First-principles data

Within ωB97X-D3(BJ), the gas-phase insertion TiI4 + SiF2 → Ti(SiF2I)I3 (remark: the bond is only partly broken in the product) is found to have a q(Ti) (Hirshfeld, product) of 0.11 e and a q(Si) (Hirshfeld, product) of 0.34 e.